1T-VTe2 (P-3m1), sheet, 2 layers; vdW-DF-C09; net magnetic moment μ 0.34 μB/atom
wurtzite GaSb(10-10) surface, film 15.2 angstroms in thickness; revPBE (remark: doubtful: it includes the strain energy of another functional's geometry); surface energy γ 0.32 J m⁻²
ordered Al0.5Ga0.5As (Cm); DFT (LDA) (remark: doubtful); atomic volume 22.3 Å3/atom
ordered Sn0.5Ge0.5Te(110) surface (P4/mmm), film 12.2 angstroms in thickness; DFT-PBEsol; E_vac − E_VBM 4.18 eV